Ni2GeSi in P21, (100) surface, 18.2 Å film by PBE -> density of states within about 0.2 eV of the Fermi energy 0.377 states/eV per atom
ZnSnSb2 in I-42d, (110) surface, 9.0 Å film by HSE06 -> electron affinity χ 4.29 eV
delta-Pd2Al3 by PBE -> density of states within about 0.4 eV of the Fermi energy 0.250 states/eV per atom
ferrite (Fe), (001) facet, 8.5 Å film by PBEsol (remark: doubtful: it includes the strain energy of another functional's geometry) -> γ_surf 3.08 J m-2; vs measured: Fe (Im-3m): mean surface energy = 1.95 J/m² (in ultra high vacuum or helium)